According to LAK on r2SCAN geometries, a Ga atom (bonded to 4 O; 2.84 Å from the defect) at interstitial H (charge -1; as a hydroxyl; nearest metals Ga at 2.4 Å, Zn at 2.5 Å, Zn at 2.6 Å, Ga at 2.8 Å and Ga at 3.0 Å) in amorphous oxide with a metal composition of In:Ga:Zn = 1:1:4 (remark: such values missed their lab check; a learned potential made the glass; it may ionize in a larger cell; metals trap two of the electrons, and in HSE06 such forms are almost never as stable as charge +1) has a C_Q(⁷¹Ga) of -11.5 MHz.

At the DFT-r2SCAN level, a Ga atom (neighbours O at 1.86, 1.87 and 1.89 Å; H at 1.64 Å; nearest metal Ga at 3.22 Å; 1.64 Å from the defect) at an O vacancy holding two H (charge +2; as one H on metal and a hydroxyl; the missing O was bonded to 1 In and 3 Ga; nearest metals Ga at 1.9 Å, Ga at 2.2 Å, Ga at 2.3 Å, In at 2.5 Å and Ga at 3.6 Å) in amorphous In-Ga oxide (In:Ga = 1:5) (remark: such values missed their lab check; a learned potential made the glass) shows a C_Q(⁷¹Ga) of -6.7 MHz and an asymmetry ηQ of the quadrupole coupling tensor of 0.86.

According to LAK on r2SCAN geometries, a Ga atom (bonded to 4 O; 3.89 Å from the defect) at an O vacancy (charge 0; the missing O was bonded to 2 Ga and 1 Zn; nearest metals Zn at 1.6 Å, Ga at 1.6 Å, Ga at 1.6 Å, Ga at 3.1 Å and Ga at 3.3 Å) in amorphous oxide with a metal composition of In:Ga:Zn = 1:2:1 (remark: such values missed their lab check; a learned potential made the glass; the sign means little, as η is near 1) has a C_Q(⁷¹Ga) of 12.3 MHz.

According to DFT-r2SCAN, a Ga atom (bonded to 4 O; 3.71 Å from the defect) at an O vacancy holding one H (charge +1; as H on metal; the missing O was bonded to 1 Ga and 3 Zn; nearest metals Ga at 1.7 Å, Zn at 2.1 Å, Zn at 2.4 Å, Zn at 2.8 Å and Zn at 3.3 Å) in amorphous oxide with a metal composition of In:Ga:Zn = 1:3:6 (remark: such values missed their lab check; a learned potential made the glass) has a C_Q(⁷¹Ga) of 10.3 MHz and an asymmetry ηQ of the quadrupole coupling tensor of 0.34.